First-principles data

the gas-phase dissociative electron attachment e⁻ + WF5(NH2) → WF4(NH2)⁻ + F | CCSD(T)//ωB97X-D3(BJ) (remark: not checked against measurements; a large triples correction) | thermochemical reaction threshold ΔE(0 K) 2.81 eV
gas-phase dissociative ionization e⁻ + AsCl2(OtBu) → AsCl(OtBu) + Cl⁺ + 2 e⁻ | CCSD(T)//ωB97X-D3(BJ) (remark: not checked against measurements) | thermochemical reaction threshold ΔE(0 K) 16.19 eV
gas-phase dissociative ionization e⁻ + Mn(OH)(Me-amd) → Mn(Me-amd)⁺ + OH + 2 e⁻, Me-amd: N,N'-dimethylacetamidinato | B2GP-PLYP-D3(BJ)//ωB97X-D3(BJ) (remark: not checked against measurements) | thermochemical reaction threshold ΔE(0 K) 10.35 eV
the gas-phase ion-pair formation e⁻ + Mg(NMe2)2 → Mg(NMe2)⁻ + NMe2⁺ (rearranged) + e⁻ | ωB97M-V//ωB97X-D3(BJ) (remark: not checked against measurements) | thermochemical reaction threshold ΔE(0 K) 7.44 eV
gas-phase dissociative electron attachment e⁻ + ScCl2(NEt2) → ScCl(NEt2) + Cl⁻ | ωB97M-V//ωB97X-D3(BJ) (remark: not checked against measurements) | thermochemical reaction threshold ΔE(0 K) 1.72 eV
the gas-phase ion-pair formation e⁻ + AsMe2(NEt2) → AsMe(NEt2)⁺ + CH3⁻ + e⁻ | CCSD(T)//ωB97X-D3(BJ) (remark: not checked against measurements) | thermochemical reaction threshold ΔE(0 K) 8.68 eV
gas-phase dissociative ionization e⁻ + Cr(CO)5(NCMe) → Cr(CO)5 + MeCN⁺ + 2 e⁻, NCMe: acetonitrile | B2GP-PLYP-D3(BJ)//ωB97X-D3(BJ) (remark: not checked against measurements) | thermochemical reaction threshold ΔE(0 K) 13.62 eV
gas-phase dissociative ionization e⁻ + PMe2(OSiMe3) → PMe(OSiMe3) + CH3⁺ + 2 e⁻ | CCSD(T)//ωB97X-D3(BJ) (remark: not checked against measurements) | thermochemical reaction threshold ΔE(0 K) 12.88 eV
gas-phase dissociative ionization e⁻ + Nb(O)HEt2 → Nb(O)HEt⁺ + C2H5 + 2 e⁻ | r²SCAN-D4//ωB97X-D3(BJ) (remark: not checked against measurements) | thermochemical reaction threshold ΔE(0 K) 9.74 eV
gas-phase dissociative ionization e⁻ + Pt(CO)3(PMe3) → Pt(CO)3 + PMe3⁺ + 2 e⁻ | ωB97M-V//ωB97X-D3(BJ) (remark: not checked against measurements) | thermochemical reaction threshold ΔE(0 K) 8.99 eV
gas-phase dissociative electron attachment e⁻ + SnCl2(NEtMe) → SnCl2⁻ + NEtMe | CCSD(T)//ωB97X-D3(BJ) (remark: not checked against measurements) | thermochemical reaction threshold ΔE(0 K) -0.51 eV
the gas-phase dissociative ionization e⁻ + ScCl2(NEt2) → ScCl2⁺ + NEt2 + 2 e⁻ | CCSD(T)//ωB97X-D3(BJ) (remark: not checked against measurements) | thermochemical reaction threshold ΔE(0 K) 11.31 eV
the gas-phase ion-pair formation e⁻ + CrCp(NH2) → CrCp⁺ + NH2⁻ + e⁻ | ωB97M-V//ωB97X-D3(BJ) (remark: not checked against measurements) | thermochemical reaction threshold ΔE(0 K) 9.28 eV
gas-phase ion-pair formation e⁻ + BMe2(dmae) → BMe2⁺ + dmae⁻ + e⁻, dmae: 2-dimethylaminoethoxo | r²SCAN-D4//ωB97X-D3(BJ) (remark: not checked against measurements) | thermochemical reaction threshold ΔE(0 K) 9.95 eV
gas-phase dissociative ionization e⁻ + Mg(SiMe3)2 → Mg(SiMe3)⁺ + SiMe3 + 2 e⁻ | ωB97M-V//ωB97X-D3(BJ) (remark: not checked against measurements) | thermochemical reaction threshold ΔE(0 K) 8.00 eV
gas-phase dissociative electron attachment e⁻ + CoCp(CO)(SMe2) → CoCp(CO)⁻ + Me2S | r²SCAN-D4//ωB97X-D3(BJ) (remark: not checked against measurements; the double hybrid and the other functionals disagree; a ground state's spin is unsure) | thermochemical reaction threshold ΔE(0 K) 0.06 eV
gas-phase dissociative ionization e⁻ + SnMe2(iPr) → SnMe(iPr)⁺ + CH3 + 2 e⁻ | CCSD(T)//ωB97X-D3(BJ) (remark: not checked against measurements) | thermochemical reaction threshold ΔE(0 K) 9.11 eV
gas-phase DI process e⁻ + Co(CO)₂(NO)(OH₂) → 2e⁻ + Co(CO)₂(OH₂)⁺ + NO | CCSD(T)//ωB97X-D3(BJ) (remark: not checked against measurements; a large triples correction) | thermochemical reaction threshold ΔE(0 K) 8.25 eV
gas-phase dissociative ionization e⁻ + GaMe2Ph → GaMe2 + Ph⁺ + 2 e⁻ | CCSD(T)//ωB97X-D3(BJ) (remark: not checked against measurements) | thermochemical reaction threshold ΔE(0 K) 12.08 eV
gas-phase dissociative ionization e⁻ + SePhCl → SeCl⁺ + Ph + 2 e⁻ | ωB97M-V//ωB97X-D3(BJ) (remark: not checked against measurements) | thermochemical reaction threshold ΔE(0 K) 12.42 eV
the gas-phase ion-pair formation e⁻ + AsMe2(NEt2) → AsMe2⁻ + NEt2⁺ (rearranged) + e⁻ | r²SCAN-D4//ωB97X-D3(BJ) (remark: not checked against measurements) | thermochemical reaction threshold ΔE(0 K) 6.78 eV
gas-phase ion-pair formation e⁻ + MgCl(NEtMe) → MgCl⁻ + NEtMe⁺ (rearranged) + e⁻ | r²SCAN-D4//ωB97X-D3(BJ) (remark: not checked against measurements) | thermochemical reaction threshold ΔE(0 K) 6.65 eV
gas-phase dissociative electron attachment e⁻ + FeCpEt(CO)2 → FeEt(CO)2⁻ (rearranged) + Cp | ωB97M-V//ωB97X-D3(BJ) (remark: not checked against measurements; the double hybrid and the other functionals disagree; spin-contaminated) | thermochemical reaction threshold ΔE(0 K) 2.13 eV
gas-phase ion-pair formation e⁻ + CoCp(CO)(NCMe) → CoCp(CO)⁻ + MeCN⁺ + e⁻, NCMe: acetonitrile | B2GP-PLYP-D3(BJ)//ωB97X-D3(BJ) (remark: not checked against measurements; the double hybrid and the other functionals disagree; a ground state's spin is unsure) | thermochemical reaction threshold ΔE(0 K) 12.97 eV